DFT results

compound, space group, theory, density [g/cm³], energy above competing phases [meV/atom], cohesive energy [eV/atom], states at Fermi level [per eV per atom]
Zr3TiPb2N2, P3m1, DFT (r2SCAN), 9.18, 76, 5.70, 0.47
Sc3SbO, Pm-3m, r²SCAN+rVV10, 5.27, 215, 5.28, 1.04